DFT (r2SCAN) gives La3Cu4Zn2 (C2/m) a worst-axis ρ_0λ of 18.0 ×10⁻¹⁶ Ω m². r2SCAN+rVV10 gives La6Sn2ON (Fm-3m, #225) an avg. Bader charge (La) of 1.21 e, an avg. Bader charge (Sn) of -1.95 e, an avg. Bader charge (O) of -1.48 e and an avg. Bader charge (N) of -1.86 e. r2SCAN+rVV10 predicts that EuGa2Br8 (C2/m) has a Bader volume averaged over Eu sites of 21.9 Å^3, a Bader volume averaged over Ga sites of 12.7 Å^3 and a Bader volume averaged over Br sites of 39.8 Å^3. DFT (r2SCAN) predicts that the Ta-Nb-Pd compound TaNb6Pd (Pm-3, #200) has a volume-normalized absorption cross section of a small nanosphere in water (400–700 nm) of 12 μm²/μm³ and a volume-normalized absorption cross section of a small nanosphere in water (700–1350 nm) of 3.1 μm²/μm³.